Calculated properties

Formula, Symmetry, Case, Functional, Remark, Result
CoSi2, Fm-3m, "free-standing 0.38 nm thick (110) film, 2 atomic layers", r2SCAN meta-GGA, -, relaxed interlayer distance between layers 1 and 2 from the top 1.811 Å
Ir, Fm-3m, "free-standing 0.67 nm thick (111) film, 3 atomic layers, with 7.8 O atoms/nm² adsorbed in an ordered layer on the top face", r2SCAN meta-GGA, "magnetic here, unlike the bulk, perhaps spuriously", relaxed interlayer distance between layers 1 and 2 from the top 2.242 Å; relaxed interlayer distance between layers 2 and 3 from the top 2.168 Å
cubic nickel monoaluminide, "Pm-3m, No. 221", "free-standing (111) slab, 1.07 nm thick,, 13 atomic layers, Al-terminated on both sides, ordered O adlayer of 7.1 atoms/nm² on the top surface", r2SCAN meta-GGA, -, relaxed interlayer distance between layers 1 and 2 from the top 1.025 Å; relaxed interlayer distance between layers 2 and 3 from the top 0.475 Å; relaxed interlayer distance between layers 3 and 4 from the top 0.934 Å
cubic cobalt metal, "Fm-3m, No. 225", "free-standing (111) slab, 1.4 nm thick,, 7 ML thick", DFT (PBEsol), -, relaxed interlayer distance between layers 1 and 2 from the top 1.941 Å; relaxed interlayer distance between layers 2 and 3 from the top 2.032 Å; relaxed interlayer distance between layers 3 and 4 from the top 1.995 Å
tetragonal copper dialuminide, "I4/mcm, No. 140", "free-standing (101) slab, 0.75 nm thick,, 12-atomic-layer slab, Al-terminated on both sides, unrelaxed spacing of 0.34 Å to the subsurface Cu layer, ordered H adlayer of 4.3 atoms/nm² on the top surface", r2SCAN meta-GGA, -, relaxed interlayer distance between layers 1 and 2 from the top 0.148 Å; relaxed interlayer distance between layers 2 and 3 from the top 0.570 Å; relaxed interlayer distance between layers 3 and 4 from the top 1.092 Å
cubic trimolybdenum silicide, "Pm-3n, No. 223", "free-standing (110) slab, 0.78 nm thick,, atomic layers: 9, termination: Si on both faces", r2SCAN meta-GGA, -, relaxed interlayer distance between layers 1 and 2 from the top 0.557 Å; relaxed interlayer distance between layers 2 and 3 from the top 0.921 Å; relaxed interlayer distance between layers 3 and 4 from the top 0.882 Å
cubic ruthenium monoaluminide, "Pm-3m, No. 221", "free-standing (110) slab, 0.63 nm thick,, 3 ML thick", r2SCAN meta-GGA, -, relaxed interlayer distance between layers 1 and 2 from the top 2.084 Å; relaxed interlayer distance between layers 2 and 3 from the top 2.084 Å
cubic AlIr, "Pm-3m, No. 221", "free-standing (110) slab, 4.02 nm thick,, 19 ML thick", r2SCAN meta-GGA, -, relaxed interlayer distance between layers 1 and 2 from the top 2.145 Å; relaxed interlayer distance between layers 2 and 3 from the top 2.113 Å; relaxed interlayer distance between layers 3 and 4 from the top 2.116 Å
cubic elemental rhodium, "Fm-3m, No. 225", "free-standing (111) slab, 0.66 nm thick,, 3 layers of atoms, upper face decorated with ordered oxygen adatoms at an areal density of 8 nm⁻²", r2SCAN meta-GGA, "magnetic here, unlike the bulk, perhaps spuriously", relaxed interlayer distance between layers 1 and 2 from the top 2.249 Å; relaxed interlayer distance between layers 2 and 3 from the top 2.166 Å
hexagonal osmium, "P6_3/mmc, No. 194", "free-standing (10-10) slab, 1.9 nm thick,, 16 atomic layers thick, outermost Os layer on each side 0.79 Å from the subsurface layer before relaxation", r2SCAN meta-GGA, "magnetic here, unlike the bulk, perhaps spuriously", relaxed interlayer distance between layers 1 and 2 from the top 0.661 Å; relaxed interlayer distance between layers 2 and 3 from the top 1.585 Å; relaxed interlayer distance between layers 3 and 4 from the top 0.778 Å
orthorhombic nickel monosilicide, "Pnma, No. 62", "free-standing (010) slab, 3 nm thick,, 18 ML thick", r2SCAN meta-GGA, -, relaxed interlayer distance between layers 1 and 2 from the top 1.569 Å; relaxed interlayer distance between layers 2 and 3 from the top 1.673 Å; relaxed interlayer distance between layers 3 and 4 from the top 1.662 Å
tetragonal tungsten silicide, "I4/mmm, No. 139", "free-standing (110) slab, 1.14 nm thick,, 5 ML thick", r2SCAN meta-GGA, -, relaxed interlayer distance between layers 1 and 2 from the top 2.253 Å; relaxed interlayer distance between layers 2 and 3 from the top 2.274 Å; relaxed interlayer distance between layers 3 and 4 from the top 2.274 Å
cubic scandium trialuminide, "Pm-3m, No. 221", "free-standing (110) slab, 3.03 nm thick,, atomic layers: 21, termination: Al on both faces", r2SCAN meta-GGA, -, relaxed interlayer distance between layers 1 and 2 from the top 1.288 Å; relaxed interlayer distance between layers 2 and 3 from the top 1.516 Å; relaxed interlayer distance between layers 3 and 4 from the top 1.453 Å
cubic cobalt monoaluminide, "Pm-3m, No. 221", "free-standing (110) slab, 1.2 nm thick,, 6 layers of atoms, upper face decorated with ordered fluorine adatoms at an areal density of 8.9 nm⁻²", DFT (PBEsol), -, relaxed interlayer distance between layers 1 and 2 from the top 1.997 Å; relaxed interlayer distance between layers 2 and 3 from the top 1.994 Å; relaxed interlayer distance between layers 3 and 4 from the top 1.999 Å
cubic ruthenium monosilicide, "Pm-3m, No. 221", "free-standing (111) slab, 1.09 nm thick,, atomic layers: 13, termination: Si on both faces", r2SCAN meta-GGA, -, relaxed interlayer distance between layers 1 and 2 from the top 0.844 Å; relaxed interlayer distance between layers 2 and 3 from the top 0.620 Å; relaxed interlayer distance between layers 3 and 4 from the top 1.022 Å
tetragonal dimolybdenum nitride, "I4_1/amd, No. 141", "free-standing (001) slab, 0.4 nm thick,, 6 ML thick", r2SCAN meta-GGA, -, "relaxed d_1,2 (top layer = 1, negative for inverted layer order) -0.287 Å; relaxed interlayer distance between layers 2 and 3 from the top 0.415 Å; relaxed interlayer distance between layers 3 and 4 from the top 1.542 Å"
CoSi, P213, "free-standing 0.44 nm thick (100) film, 8 atomic layers, both faces Co/Si-terminated and cut 0.87 Å above the next Co/Si layer", r2SCAN meta-GGA, "the relaxation wasn't fully converged; magnetic here, unlike the bulk, perhaps spuriously", "relaxed d_1,2 (top layer = 1, negative for inverted layer order) -0.033 Å; relaxed interlayer distance between layers 2 and 3 from the top 0.637 Å; relaxed interlayer distance between layers 3 and 4 from the top 0.147 Å"
MoSi2, I4/mmm, "free-standing 1.13 nm thick (110) film, 5 atomic layers, with 5.6 H atoms/nm² adsorbed in an ordered layer on the top face", r2SCAN meta-GGA, -, relaxed interlayer distance between layers 1 and 2 from the top 2.254 Å; relaxed interlayer distance between layers 2 and 3 from the top 2.271 Å; relaxed interlayer distance between layers 3 and 4 from the top 2.269 Å
cubic metallic silver, "Fm-3m, No. 225", "free-standing (110) slab, 1.74 nm thick,, 12 ML thick", r2SCAN meta-GGA, -, relaxed interlayer distance between layers 1 and 2 from the top 1.324 Å; relaxed interlayer distance between layers 2 and 3 from the top 1.514 Å; relaxed interlayer distance between layers 3 and 4 from the top 1.434 Å
orthorhombic titanium disilicide, "Fddd, No. 70", "free-standing (001) slab, 0.64 nm thick,, a < b < c, 3 atomic layers thick", r2SCAN meta-GGA, -, relaxed interlayer distance between layers 1 and 2 from the top 2.125 Å; relaxed interlayer distance between layers 2 and 3 from the top 2.166 Å
TiSi, Pnma, "free-standing 1.09 nm thick (010) film, 6 atomic layers", r2SCAN meta-GGA, -, relaxed interlayer distance between layers 1 and 2 from the top 1.769 Å; relaxed interlayer distance between layers 2 and 3 from the top 1.831 Å; relaxed interlayer distance between layers 3 and 4 from the top 1.814 Å
cubic AlPt, "P2_13, No. 198", "free-standing (100) slab, 1.46 nm thick,, 12 atomic layers thick, both Al/Pt surface layers 0.92 Å above the subsurface Al/Pt layer as cut", r2SCAN meta-GGA, -, relaxed interlayer distance between layers 1 and 2 from the top 0.728 Å; relaxed interlayer distance between layers 2 and 3 from the top 1.620 Å; relaxed interlayer distance between layers 3 and 4 from the top 0.856 Å
Ta, Im-3m, "free-standing 0.94 nm thick (110) film, 4 atomic layers", r2SCAN meta-GGA, -, relaxed interlayer distance between layers 1 and 2 from the top 2.227 Å; relaxed interlayer distance between layers 2 and 3 from the top 2.340 Å; relaxed interlayer distance between layers 3 and 4 from the top 2.227 Å
Pt, Fm-3m, "free-standing 1.13 nm thick (111) film, 5 atomic layers", DFT (PBEsol), -, relaxed interlayer distance between layers 1 and 2 from the top 2.274 Å; relaxed interlayer distance between layers 2 and 3 from the top 2.237 Å; relaxed interlayer distance between layers 3 and 4 from the top 2.237 Å